Formula & Symmetry & System & Theory & Remark & Result \\
\hline
cubic perovskite AlLaO3 & - & -1% (111) biaxial strain & DFT-PBEsol & - & lowest optical-branch frequency at the BZ center (negative for an imaginary mode) 150.5 1/cm \\
MoO2Br2 & No. 9 & - & DFT (LDA) & - & V/N 21.1 Å3/atom \\
B3As2Sb & Imm2 & - & HSE06@PBE & - & calculated electronic band gap 1.43 eV \\
Ti2TaNbW4 intermetallic & No. 10 & +1.5% [100] uniaxial strain, lateral dimensions fixed & DFT-PBEsol & - & near-Fermi-level density of states (DOS, window half-width ≈ 0.2 eV) 1.143 states/eV per atom; E(ε) − E(0) 3.505 meV atom⁻¹; applied uniaxial stress (σ > 0 for tension) 4.812 GPa \\
ordered W0.25Mo0.75 & No. 10 & - & DFT-PBEsol & without LO-TO splitting & highest phonon wavenumber at q = 0 (without LO–TO splitting) 265 1/cm \\
NbO2 (niobium oxide) & No. 139 & - & DFT-PBE & - & near-Fermi-level density of states (DOS, window half-width ≈ 0.4 eV) 0.504 states/eV per atom \\
MnFe2CoPt8 intermetallic & No. 25 & - & DFT-PBE & - & V/N 14.6 Å3/atom \\
ordered Hg0.5Cd0.5S & No. 156 & - & DFT-PBE & doubtful & E_form -0.42 eV/atom \\
GaAlO3 (gallium aluminum oxide) & No. 148 & - & DFT-PBEsol & - & V/N 9.1 Å3/atom \\
Sr2YTaO6 (strontium yttrium tantalum oxide) & No. 38 & - & SevenNet-0 (machine-learned potential) & without LO-TO splitting & highest phonon wavenumber at q = 0 (without LO–TO splitting) 801 1/cm \\
cubic perovskite NbKO3 & - & uniaxial strain ε = -1.2% along [111] & DFT (LDA) & - & E(ε) − E(0) 1.454 meV atom⁻¹; applied uniaxial stress (σ > 0 for tension) -3.097 GPa \\
TaNbC2 & P4/mmm & - & optB88-vdW & - & near-Fermi-level density of states (DOS, window half-width ≈ 0.2 eV) 0.345 states/eV per atom; ⟨v_F⟩ 8.394 10⁵ m/s; arithmetic mean of the Voigt and Reuss shear moduli 200.4 GPa; E_VRH 495.0 GPa; elastic stiffness coefficient c11 562.0 GPa; elastic stiffness coefficient c12 226.6 GPa \\